DFT results

rev-vdW-DF2 run on MoSSe [P3m1, no. 156], ultrathin sheet, 4-layer-thick film (remark: doubtful) finished: VBM depth below vacuum = 6.03 eV
MACE-MPA-0 (machine-learned potential) run on Ti₃Ni₃GeSi₂ [P6̄, no. 174] finished: bulk modulus K = 167 GPa
DFT (PBE) run on CsAsF6 [R-3], (11-20) surface, 11.1 Å film finished: calculated minimum vertical band gap = 5.703 eV
DFT (PBEsol) run on Li₇Mg [P6̄m2, no. 187], Ag atom occupying a Mg lattice site (AgMg), 1 out of 6 finished: density of electronic states g(E) within roughly 0.4 eV on either side of the Fermi level = 0.448 states/eV per atom
PET-OMat-S (machine-learned potential) run on CsCl-type PdAl, neutral N interstitial defect (Nᵢ), 32-atom cell, Al-rich growth conditions finished: ΔEf = 1.60 eV
r2SCAN meta-GGA run on NaZnAs [P4/nmm, no. 129], Cu atom occupying a Zn lattice site (CuZn), 1 out of 8 finished: substitutional energy = 0.53 eV
DFT (PBE) run on WGe2 [I4/mmm] finished: density of electronic states g(E) within roughly 0.4 eV on either side of the Fermi level = 0.282 states/eV per atom
r2SCAN meta-GGA run on WS2, sheet finished: electron affinity (EA) = 4.00 eV
PBE+D4 run on B2 LaZn, (110) surface, d_slab = 5.3 Å (remark: doubtful: it includes the strain energy of another functional's geometry) finished: surface formation energy = 1.00 J m⁻²
SCAN run on TiSi2-type RuAl₂, neutral Al vacancy defect (VAl), 24-atom cell, Ru-rich growth conditions (remark: doubtful: it includes the strain energy of another functional's geometry) finished: ΔEf = 2.27 eV
MACE-MPA-0 (machine-learned potential) run on CdHg6Se2Te5 [R3m] finished: bulk modulus K = 37 GPa
vdW-DF run on CaFe₂P₂ [I4/mmm, no. 139], (101) surface, d_slab = 3.6 Å (remark: doubtful: it includes the strain energy of another functional's geometry) finished: surface formation energy = 1.59 J m⁻²